Calculated properties

Compound; Symmetry; Case; Theory; Remark; Result
Hf2Pt3Pd; P4mm; (110) surface, 9.7 Å film; HSE12s; doubtful; density of states N(E) averaged over approximately EF ± 0.2 eV 0.264 states/eV per atom
RuPdGa2; -; slab model of the (110) surface, thickness ~9 Å, In replacing the outermost Ga atoms; PBEsol; -; density of states N(E) averaged over approximately EF ± 0.2 eV 0.561 states/eV per atom
Sb5Se8; F-43m; (001) surface, 11.7 Å film; HSEsol; -; density of states N(E) averaged over approximately EF ± 0.2 eV 0.279 states/eV per atom
Ti2Ni2GeSi(010) surface; Pmc2_1; 21.1 Å thick; r2SCAN-L; -; density of states N(E) averaged over approximately EF ± 0.2 eV 0.533 states/eV per atom
WIr2Al8(001) surface; Immm; 11.0 Å thick; TM; -; density of states N(E) averaged over approximately EF ± 0.2 eV 0.384 states/eV per atom
Ta2MoMn; P4/mmm; (110) surface, 6.6 Å film; PBEsol; -; "density of states N(E) averaged over approximately EF ± 0.2 eV 1.074 states/eV per atom; highest spin moment of any atom 1.198 μB"
NpAsS; P4/nmm; -; MS1; -; "density of states N(E) averaged over approximately EF ± 0.2 eV 1.736 states/eV per atom; spin polarization around the Fermi energy 89.03 %; highest spin moment of any atom 3.671 μB"
LaPdHg(10-10) surface; P-62m; 6.7 Å thick; r²SCAN; doubtful; density of states N(E) averaged over approximately EF ± 0.2 eV 0.698 states/eV per atom